DFT results

* clean Ta(110) surface, surface Ta atom (bonded to 10 Ta, and to Cl of the adsorbate; 0.1 Å above the adsorbate-free surface's top heavy atom; one of 9 alike) beside the adsorbed product of the step TaCl5 → TaCl4* + Cl*, adsorption density 0.81 nm⁻²: r²SCAN+rVV10 (remark: the product may have lower forms) lower end of the Ta–Ta bond-length range 2.81 angstrom, maximum Ta–Ta bond length 3.37 angstrom, d(Ta–Cl_ads) 2.73 angstrom